## cubic Ir (Fm-3m), (111) cleavage through a layer of substitutional In on Ir sites, 3.91 In per nm² or 1 per 4 primitive cells of the plane, neutral cell, cut between atomic planes 2.22 Å apart
RPBE on rescaled r²SCAN geometries results
remark: not checked against measurements
relaxed work of separation W_sep (both surfaces combined): 3.20 J m⁻²